Relaxed structures from a DFT study of interstitial F at the Ga core of the 30° Shockley partial in GaSb (F-43m)

They can include metastable forms and reference structures, such as a clean host or a free molecule. Learned potentials proposed many of the starting structures, and made any amorphous part.

The defect in the perfect supercell (FGa288Sb288, charge -1), relaxed in r2SCAN:
577
Lattice="22.5373 -21.2484 0 22.5373 21.2484 0 0 0 17.3492" pbc="T T T"
Sb 22.536 -18.592 0.003
Ga 25.04 -17.707 -0.001
Sb 17.528 -15.049 0.003
Ga 20.032 -14.164 0.001
Sb 12.52 -11.51 0.003
Sb 20.034 -11.508 0
Sb 27.545 -11.516 0.001
Ga 15.025 -10.624 0.001
Sb 15.026 -7.969 0.001
Sb 22.537 -7.968 -0.002
Ga 10.016 -7.083 0.002
Ga 17.531 -7.083 -0.002
Ga 25.044 -7.09 -0.001
Sb 10.017 -4.428 0.002
Sb 32.558 -4.427 0.001
Ga 5.008 -3.541 0.003
Ga 12.522 -3.542 0
Sb 5.009 -0.886 0.002
Sb 42.57 -0.884 0.002
Ga -0.001 0.001 0.003
Ga 7.513 0.001 0
Ga 37.561 0.002 0
Sb 37.562 2.658 0.002
Ga 32.553 3.54 -0.001
Ga 40.065 3.544 0.003
Sb 32.553 6.196 0.001
Ga 35.056 7.083 0.002
Sb 27.545 9.739 0
Ga 30.049 10.624 0.001
Sb 22.537 13.282 -0.001
Sb 30.05 13.28 0.003
Ga 17.529 14.164 0.001
Ga 25.04 14.167 0.002
Sb 25.041 16.822 0.003
Ga 20.03 17.708 0.001
Ga 28.816 -7.096 2.129
Ga 21.284 -17.706 2.171
Sb 21.285 -15.05 2.17
Sb 28.802 -15.049 2.16
Ga 16.275 -14.165 2.171
Ga 23.79 -14.163 2.166
Sb 16.276 -11.509 2.171
Sb 23.788 -11.508 2.168
Sb 31.298 -11.515 2.162
Ga 11.268 -10.624 2.171
Ga 18.781 -10.625 2.168
Ga 26.292 -10.618 2.162
Sb 11.269 -7.968 2.171
Sb 18.781 -7.969 2.168
Sb 26.298 -7.963 2.17
Sb 33.809 -7.964 2.163
Ga 13.773 -7.083 2.169
Ga 21.286 -7.084 2.166
Ga 36.314 -7.089 2.16
Sb 6.261 -4.426 2.172
Sb 13.775 -4.427 2.168
Sb 21.289 -4.428 2.163
Sb 28.795 -4.433 2.169
Sb 36.309 -4.429 2.163
Ga 8.765 -3.54 2.171
Ga 16.279 -3.542 2.165
Ga 23.796 -3.544 2.161
Ga 31.296 -3.542 2.162
Ga 38.811 -3.543 2.166
Sb 1.253 -0.884 2.172
Sb 8.766 -0.885 2.169
Sb 16.279 -0.886 2.162
Sb 23.792 -0.887 2.161
Sb 31.3 -0.885 2.167
Sb 38.813 -0.886 2.169
Ga 3.757 0.003 2.171
Ga 11.271 -0.002 2.167
Ga 18.784 0 2.161
Ga 26.296 0.002 2.163
Ga 33.804 -0.002 2.166
Ga 41.316 0 2.171
Sb 3.758 2.658 2.168
Sb 11.272 2.651 2.165
Sb 18.782 2.656 2.158
Sb 26.293 2.658 2.163
Sb 33.804 2.655 2.169
Sb 41.317 2.657 2.172
Ga 6.263 3.546 2.164
Ga 13.775 3.541 2.162
Ga 21.286 3.542 2.16
Ga 28.798 3.542 2.165
Ga 36.308 3.542 2.171
Sb 13.774 6.195 2.159
Sb 21.285 6.198 2.16
Sb 28.797 6.198 2.167
Sb 36.308 6.198 2.171
Ga 8.774 7.081 2.159
Ga 16.277 7.085 2.159
Ga 23.789 7.085 2.163
Ga 31.301 7.083 2.169
Sb 16.28 9.74 2.161
Sb 23.789 9.741 2.165
Sb 31.301 9.739 2.17
Ga 11.266 10.626 2.151
Ga 18.783 10.626 2.165
Ga 26.293 10.626 2.168
Sb 18.786 13.282 2.168
Sb 26.294 13.282 2.17
Ga 21.287 14.167 2.17
Ga 28.798 14.167 2.171
Sb 21.286 16.823 2.17
Ga 23.789 17.709 2.172
Sb 22.539 -18.59 4.339
Ga 25.044 -17.703 4.337
Sb 17.528 -15.051 4.34
Sb 25.045 -15.048 4.334
Ga 20.032 -14.165 4.338
Ga 27.551 -14.16 4.329
Sb 12.52 -11.509 4.34
Sb 20.031 -11.509 4.338
Sb 27.549 -11.505 4.33
Ga 15.024 -10.624 4.339
Ga 22.536 -10.624 4.336
Ga 30.056 -10.618 4.328
Sb 15.024 -7.968 4.338
Sb 22.534 -7.968 4.337
Sb 30.042 -7.962 4.325
Ga 10.018 -7.081 4.339
Ga 17.528 -7.083 4.335
Ga 25.04 -7.087 4.332
Ga 32.55 -7.09 4.329
Sb 10.019 -4.426 4.339
Sb 17.532 -4.427 4.333
Sb 25.044 -4.428 4.332
Sb 32.551 -4.43 4.33
Sb 40.066 -4.426 4.336
Ga 5.009 -3.538 4.341
Ga 12.524 -3.542 4.337
Ga 20.037 -3.542 4.331
Ga 27.549 -3.538 4.33
Ga 35.054 -3.546 4.332
Sb 5.01 -0.883 4.34
Sb 12.525 -0.887 4.335
Sb 20.036 -0.886 4.329
Sb 27.544 -0.881 4.334
Sb 35.056 -0.887 4.335
Sb 42.571 -0.884 4.34
Ga 0 0.002 4.341
Ga 7.514 0.004 4.337
Ga 15.028 0 4.332
Ga 22.54 0 4.329
Ga 30.049 0.002 4.334
Ga 37.56 -0.002 4.337
Sb 7.515 2.659 4.334
Sb 15.029 2.655 4.329
Sb 22.538 2.656 4.329
Sb 30.048 2.658 4.336
Sb 37.56 2.655 4.339
Ga 10.021 3.542 4.332
Ga 17.532 3.542 4.328
Ga 25.041 3.545 4.331
Ga 32.552 3.542 4.337
Ga 40.064 3.541 4.34
Sb 10.02 6.196 4.33
Sb 17.531 6.198 4.327
Sb 25.041 6.201 4.332
Sb 32.553 6.198 4.339
Ga 12.523 7.086 4.327
Ga 20.035 7.084 4.33
Ga 27.545 7.085 4.335
Ga 35.056 7.084 4.34
Sb 12.52 9.741 4.323
Sb 20.036 9.74 4.333
Sb 27.546 9.741 4.337
Ga 15.024 10.624 4.328
Ga 22.539 10.626 4.335
Ga 30.05 10.626 4.339
Sb 15.028 13.281 4.332
Sb 22.541 13.282 4.338
Sb 30.051 13.282 4.34
Ga 17.531 14.165 4.336
Ga 25.044 14.168 4.339
Sb 25.043 16.824 4.34
Ga 20.032 17.708 4.338
Ga 21.286 -17.705 6.508
Sb 21.287 -15.049 6.506
Sb 28.801 -15.047 6.5
Ga 16.275 -14.166 6.508
Ga 23.793 -14.163 6.504
Sb 16.275 -11.51 6.508
Sb 23.792 -11.507 6.503
Sb 31.304 -11.507 6.496
Ga 11.268 -10.623 6.509
Ga 18.779 -10.624 6.506
Ga 26.299 -10.622 6.501
Sb 11.269 -7.967 6.508
Sb 18.777 -7.968 6.505
Sb 26.296 -7.966 6.501
Sb 33.804 -7.968 6.498
Ga 13.773 -7.083 6.507
Ga 21.281 -7.083 6.503
Ga 28.806 -7.087 6.499
Ga 36.309 -7.085 6.5
Sb 6.262 -4.424 6.509
Sb 13.776 -4.428 6.505
Sb 21.287 -4.426 6.501
Sb 28.797 -4.428 6.5
Sb 36.308 -4.428 6.502
Ga 8.767 -3.538 6.508
Ga 16.28 -3.542 6.502
Ga 23.793 -3.542 6.499
Ga 31.302 -3.545 6.501
Ga 38.812 -3.543 6.504
Sb 1.253 -0.883 6.509
Sb 8.767 -0.883 6.506
Sb 16.281 -0.887 6.5
Sb 23.791 -0.885 6.499
Sb 31.3 -0.887 6.502
Sb 38.813 -0.886 6.506
Ga 3.757 0.004 6.508
Ga 11.273 0 6.503
Ga 18.785 0 6.498
Ga 26.294 0.006 6.5
Ga 33.804 -0.002 6.504
Ga 41.317 0.001 6.508
Sb 3.759 2.659 6.506
Sb 11.273 2.654 6.5
Sb 18.784 2.656 6.496
Sb 26.292 2.662 6.501
Sb 33.804 2.655 6.506
Sb 41.319 2.657 6.509
Ga 6.263 3.547 6.503
Ga 13.776 3.544 6.497
Ga 21.288 3.542 6.498
Ga 28.797 3.545 6.503
Ga 36.308 3.541 6.508
Sb 13.775 6.199 6.495
Sb 21.287 6.198 6.498
Sb 28.797 6.201 6.505
Sb 36.309 6.197 6.508
Ga 8.769 7.087 6.498
Ga 16.279 7.084 6.495
Ga 23.79 7.085 6.501
Ga 31.301 7.085 6.507
Sb 16.278 9.74 6.497
Sb 23.792 9.741 6.503
Sb 31.302 9.741 6.508
Ga 11.272 10.624 6.496
Ga 18.781 10.625 6.5
Ga 26.296 10.627 6.506
Sb 18.786 13.281 6.503
Sb 26.297 13.282 6.507
Ga 21.288 14.167 6.506
Ga 28.8 14.168 6.509
Sb 21.286 16.823 6.507
Ga 23.79 17.709 6.509
Sb 22.539 -18.59 8.677
Ga 25.043 -17.703 8.675
Sb 17.529 -15.05 8.677
Sb 25.046 -15.047 8.673
Ga 20.034 -14.164 8.675
Ga 27.551 -14.16 8.672
Sb 12.52 -11.509 8.677
Sb 20.033 -11.509 8.673
Sb 27.551 -11.505 8.671
Ga 15.025 -10.624 8.677
Ga 22.537 -10.623 8.671
Ga 30.059 -10.619 8.666
Sb 15.024 -7.968 8.676
Sb 22.534 -7.967 8.669
Sb 30.043 -7.963 8.671
Ga 10.017 -7.082 8.677
Ga 17.527 -7.082 8.674
Ga 25.04 -7.086 8.669
Ga 32.551 -7.09 8.667
Sb 10.018 -4.426 8.676
Sb 17.531 -4.426 8.672
Sb 25.044 -4.427 8.668
Sb 32.552 -4.43 8.671
Sb 40.066 -4.426 8.674
Ga 5.009 -3.539 8.678
Ga 12.524 -3.543 8.674
Ga 20.036 -3.541 8.67
Ga 27.549 -3.538 8.669
Ga 35.056 -3.546 8.674
Sb 5.01 -0.883 8.677
Sb 12.525 -0.888 8.67
Sb 20.035 -0.885 8.668
Sb 27.544 -0.881 8.666
Sb 35.057 -0.888 8.673
Sb 42.571 -0.884 8.677
Ga 0 0.003 8.678
Ga 7.514 0.003 8.675
Ga 15.028 0 8.668
Ga 22.54 0 8.668
Ga 30.049 0.002 8.671
Ga 37.56 -0.001 8.675
Sb 7.515 2.658 8.672
Sb 15.028 2.655 8.664
Sb 22.538 2.656 8.668
Sb 30.049 2.658 8.671
Sb 37.561 2.656 8.676
Ga 10.021 3.542 8.668
Ga 17.532 3.543 8.664
Ga 25.041 3.545 8.67
Ga 32.553 3.542 8.674
Ga 40.065 3.542 8.677
Sb 10.02 6.195 8.666
Sb 17.531 6.198 8.664
Sb 25.041 6.201 8.671
Sb 32.553 6.198 8.675
Ga 12.523 7.085 8.664
Ga 20.034 7.084 8.666
Ga 27.545 7.085 8.674
Ga 35.057 7.083 8.677
Sb 12.52 9.741 8.668
Sb 20.036 9.74 8.668
Sb 27.546 9.741 8.675
Ga 15.024 10.625 8.666
Ga 22.539 10.626 8.671
Ga 30.05 10.626 8.677
Sb 15.029 13.281 8.667
Sb 22.542 13.282 8.673
Sb 30.051 13.281 8.678
Ga 17.531 14.166 8.671
Ga 25.044 14.168 8.676
Sb 25.043 16.824 8.677
Ga 20.032 17.708 8.676
Ga 21.284 -17.705 10.845
Sb 21.287 -15.049 10.844
Sb 28.801 -15.049 10.841
Ga 16.277 -14.165 10.845
Ga 23.792 -14.163 10.842
Sb 16.278 -11.509 10.845
Sb 23.79 -11.507 10.838
Sb 31.3 -11.516 10.832
Ga 11.268 -10.624 10.846
Ga 18.782 -10.623 10.843
Ga 26.294 -10.618 10.839
Sb 11.269 -7.968 10.846
Sb 18.78 -7.967 10.842
Sb 26.299 -7.963 10.83
Sb 33.812 -7.965 10.831
Ga 13.773 -7.083 10.845
Ga 21.285 -7.083 10.839
Ga 36.316 -7.088 10.839
Sb 6.261 -4.427 10.846
Sb 13.775 -4.428 10.843
Sb 21.288 -4.427 10.838
Sb 28.795 -4.435 10.83
Sb 36.309 -4.429 10.843
Ga 8.765 -3.541 10.845
Ga 16.279 -3.541 10.841
Ga 23.795 -3.544 10.838
Ga 31.297 -3.544 10.839
Ga 38.811 -3.542 10.843
Sb 1.253 -0.883 10.847
Sb 8.766 -0.887 10.843
Sb 16.279 -0.885 10.838
Sb 23.791 -0.886 10.837
Sb 31.3 -0.886 10.838
Sb 38.813 -0.885 10.844
Ga 3.757 0.003 10.846
Ga 11.272 -0.003 10.838
Ga 18.783 0.001 10.836
Ga 26.296 0.002 10.837
Ga 33.804 -0.003 10.843
Ga 41.316 0.001 10.846
Sb 3.758 2.658 10.844
Sb 11.272 2.65 10.835
Sb 18.782 2.657 10.834
Sb 26.293 2.658 10.838
Sb 33.805 2.654 10.842
Sb 41.318 2.658 10.846
Ga 6.263 3.545 10.842
Ga 13.775 3.541 10.832
Ga 21.286 3.542 10.836
Ga 28.798 3.541 10.841
Ga 36.308 3.541 10.845
Sb 13.774 6.195 10.832
Sb 21.285 6.199 10.836
Sb 28.797 6.198 10.842
Sb 36.31 6.198 10.845
Ga 8.773 7.08 10.839
Ga 16.276 7.085 10.832
Ga 23.788 7.085 10.84
Ga 31.301 7.083 10.844
Sb 16.281 9.741 10.834
Sb 23.789 9.741 10.841
Sb 31.302 9.739 10.845
Ga 11.268 10.625 10.841
Ga 18.783 10.626 10.835
Ga 26.293 10.626 10.844
Sb 18.787 13.282 10.838
Sb 26.294 13.281 10.845
Ga 21.288 14.168 10.841
Ga 28.798 14.166 10.846
Sb 21.285 16.824 10.844
Ga 23.789 17.709 10.846
Ga 28.816 -7.097 10.866
Sb 22.536 -18.591 13.014
Ga 25.04 -17.706 13.013
Sb 25.041 -15.052 13.011
Sb 17.53 -15.048 13.014
Ga 20.034 -14.163 13.012
Ga 27.547 -14.168 13.014
Sb 12.521 -11.51 13.014
Sb 20.035 -11.507 13.011
Sb 27.546 -11.515 13
Ga 15.025 -10.624 13.014
Ga 22.541 -10.623 13.01
Ga 30.052 -10.626 13.005
Sb 15.025 -7.968 13.013
Sb 22.537 -7.967 13.006
Sb 30.062 -7.977 13.022
Ga 10.016 -7.084 13.015
Ga 17.53 -7.083 13.011
Ga 25.044 -7.089 13.001
Ga 32.556 -7.087 13.004
Sb 10.017 -4.428 13.014
Sb 17.531 -4.427 13.009
Sb 25.047 -4.43 13.005
Sb 32.559 -4.427 13
Sb 40.066 -4.426 13.012
Ga 5.008 -3.541 13.015
Ga 12.522 -3.543 13.012
Ga 20.037 -3.542 13.007
Ga 27.554 -3.542 13
Ga 35.06 -3.542 13.015
Sb 5.009 -0.886 13.014
Sb 12.522 -0.888 13.008
Sb 20.035 -0.885 13.005
Sb 27.546 -0.885 13.004
Sb 35.06 -0.885 13.011
Sb 42.57 -0.884 13.015
Ga -0.002 0.001 13.015
Ga 7.513 0 13.011
Ga 15.026 0.001 13.006
Ga 22.54 -0.001 13.005
Ga 30.051 -0.004 13.009
Ga 37.562 0.003 13.013
Sb 7.514 2.653 13.01
Sb 15.025 2.656 13.003
Sb 22.537 2.656 13.005
Sb 30.049 2.654 13.009
Sb 37.562 2.659 13.014
Ga 10.02 3.539 13.002
Ga 17.528 3.544 13.002
Ga 25.041 3.542 13.007
Ga 32.553 3.54 13.011
Ga 40.066 3.545 13.015
Sb 10.014 6.188 13.012
Sb 17.527 6.2 13.002
Sb 25.04 6.198 13.008
Sb 32.553 6.196 13.013
Ga 12.516 7.079 12.997
Ga 20.031 7.085 13.004
Ga 27.544 7.083 13.011
Ga 35.057 7.082 13.014
Sb 12.528 9.732 13.005
Sb 20.032 9.741 13.006
Sb 27.545 9.739 13.012
Ga 15.025 10.63 12.998
Ga 22.535 10.626 13.009
Ga 30.049 10.624 13.014
Sb 15.031 13.286 13.012
Sb 22.537 13.282 13.011
Sb 30.049 13.279 13.015
Ga 17.529 14.165 13.005
Ga 25.041 14.167 13.013
Sb 25.041 16.822 13.015
Ga 20.03 17.709 13.013
Ga 21.285 -17.703 15.183
Sb 28.807 -15.059 15.176
Sb 21.285 -15.048 15.182
Ga 16.276 -14.165 15.183
Ga 23.79 -14.162 15.179
Sb 16.277 -11.509 15.182
Sb 23.795 -11.507 15.178
Sb 31.304 -11.494 15.172
Ga 11.268 -10.625 15.183
Ga 18.782 -10.623 15.18
Ga 26.304 -10.622 15.175
F 31.3 -8.854 15.172
Sb 11.269 -7.969 15.183
Sb 18.783 -7.968 15.179
Sb 26.29 -7.964 15.174
Sb 33.79 -7.977 15.172
Ga 13.773 -7.084 15.182
Ga 21.289 -7.084 15.177
Ga 28.8 -7.086 15.173
Ga 36.28 -7.098 15.174
Sb 6.26 -4.428 15.184
Sb 13.774 -4.428 15.18
Sb 21.29 -4.427 15.175
Sb 28.792 -4.426 15.174
Sb 36.317 -4.435 15.178
Ga 31.303 -3.555 15.175
Ga 8.764 -3.542 15.183
Ga 16.278 -3.542 15.178
Ga 23.797 -3.546 15.174
Ga 38.81 -3.537 15.179
Sb 1.25 -0.886 15.184
Sb 8.765 -0.888 15.18
Sb 16.278 -0.886 15.175
Sb 23.792 -0.888 15.174
Sb 31.302 -0.894 15.177
Sb 38.817 -0.881 15.181
Ga 3.754 -0.002 15.183
Ga 11.27 -0.001 15.177
Ga 18.782 0.001 15.173
Ga 26.296 -0.002 15.175
Ga 33.804 -0.003 15.179
Ga 41.318 0.004 15.183
Sb 3.754 2.652 15.181
Sb 11.269 2.652 15.174
Sb 18.781 2.657 15.171
Sb 26.293 2.655 15.175
Sb 33.805 2.654 15.18
Sb 41.319 2.66 15.184
Ga 6.257 3.54 15.177
Ga 13.772 3.543 15.171
Ga 21.285 3.542 15.173
Ga 28.797 3.54 15.178
Ga 36.308 3.541 15.182
Sb 13.77 6.197 15.17
Sb 21.284 6.198 15.173
Sb 28.797 6.196 15.179
Sb 36.309 6.198 15.183
Ga 8.766 7.113 15.174
Ga 16.272 7.087 15.17
Ga 23.788 7.084 15.176
Ga 31.301 7.081 15.181
Sb 16.274 9.742 15.172
Sb 23.788 9.74 15.178
Sb 31.301 9.738 15.182
Ga 11.269 10.623 15.171
Ga 18.776 10.626 15.174
Ga 26.292 10.625 15.181
Sb 18.78 13.283 15.177
Sb 26.293 13.281 15.182
Ga 21.282 14.166 15.18
Ga 28.797 14.165 15.184
Sb 21.284 16.823 15.182
Ga 23.787 17.707 15.183
Sb 25.04 -15.053 17.347
Ga 27.545 -14.168 17.337
Ga 22.539 -10.624 17.346
Ga 30.051 -10.627 17.337
Sb 30.06 -7.978 17.323
Ga 32.554 -7.086 17.339
Sb 17.532 -4.427 17.346
Sb 25.047 -4.431 17.343
Sb 40.066 -4.426 17.347
Ga 20.037 -3.543 17.344
Ga 27.554 -3.542 17.347
Ga 35.059 -3.542 17.34
Sb 12.522 -0.887 17.346
Sb 20.035 -0.886 17.342
Sb 27.546 -0.885 17.346
Sb 35.06 -0.885 17.347
Ga 15.026 0.001 17.343
Ga 22.54 -0.001 17.342
Ga 30.051 -0.004 17.344
Sb 7.514 2.654 17.345
Sb 15.025 2.656 17.34
Sb 22.538 2.655 17.341
Sb 30.049 2.654 17.346
Ga 10.021 3.539 17.346
Ga 17.528 3.544 17.34
Ga 25.042 3.542 17.343
Sb 10.014 6.188 17.335
Sb 17.527 6.199 17.338
Sb 25.041 6.198 17.344
Ga 12.516 7.08 17.343
Ga 20.031 7.085 17.341
Ga 27.545 7.083 17.347
Sb 12.527 9.733 17.337
Sb 20.032 9.741 17.343
Ga 15.025 10.629 17.345
Ga 22.535 10.626 17.347
Sb 15.03 13.285 17.337
